1. SiMe3Cl adsorbed on fluorinated β-Ga2O3(010), with 2.9 terminal F and 8.7 bridging F per nm², molecular adsorption, coverage 0.73 nm⁻²: r2SCAN+rVV10 (remark: the surface is metastable, as it has a lower form; at best metastable, as a reacted form is lower in r2SCAN+rVV10) closest bonding distance of adsorbate Cl to surface Ga 2.44 Å, largest Δr(Si–Cl) upon adsorption 0.091 Å, largest Δr(Si–C) upon adsorption -0.014 Å